compound & system & method & remark & result \\
\hline
the reaction cyclo[C(C(CH2)(CH3))CH(O)CHC(CH2)CHCH]* → cyclo[C(C(CH2)2)CH(O)CHC(CH2)CHCH]* + H* on Ru(0001) & - & RPBE//rev-vdW-DF2 & not checked against measurements & ΔE_rxn (species adsorbed separately) -0.56 eV \\
*MoOCl2 → *MoOCl + *Cl over Mo(111) & - & rev-vdW-DF2 & this method puts whole depositions too far uphill & ΔE_rxn (species adsorbed separately) -0.14 eV \\
a-SiO2 slab with 4.1 surface OH per nm² & reaction O-[C4H12NSi]* + HfCp2Cl2 → O-Hf(C5H5)2Cl* + [C4H12NSi]Cl (HfCp2Cl2 = dichlorobis(cyclopentadienyl)hafnium) at a full inhibitor layer of bis(dimethylamino)dimethylsilane (bound by SiMe2(NMe2)2 + H* → SiC4H12N* + C2H7N; 2.1 per nm²), supercell area of 1.45 nm² & r2SCAN+rVV10 & not checked against measurements; one patch of a glass that a learned potential made; the slab has a lower form & reaction energy from the separated reactants to the adsorbed products 1.04 eV; reaction energy between isolated reactants and isolated products 0.41 eV \\